Simulation summary

AlN(0001), with three F for every four top Al atoms, Cl atom (bonded to Al of the surface) of reacted SiH2Cl2 (split into ClH2Si (on Al and F) and Cl (on Al)), coverage 1.00 per nm² by r2SCAN+rVV10 (remark: the slab has an unscreened polarization field; other products may be lower) => adsorbate–substrate bond distance d(Cl–Al) 2.12 Å, vertical distance above the highest heavy atom of the adsorbate-free surface 0.4 Å
amorphous SiO2 with 4.1 F per nm², Cl atom (bonded to Al; one of 3 alike) of intact adsorbed AlCl3, coverage 0.69 per nm² by r2SCAN+rVV10 (remark: one small patch, and a learned potential made the glass; the surface is metastable, as it has a lower form) => Cl-Al bond distance 2.10 Å, vertical distance above the highest heavy atom of the adsorbate-free surface 1.0 Å